First-principles data

- zb-ZnO:In with In on 12.5% of cation sites and compensating cation vacancies on 6.25%, stress-free, one quasi-random Zn39In6O48 cell: DFT (LDA) (remark: not checked against measurements) a-axis lattice parameter 4.514 angstrom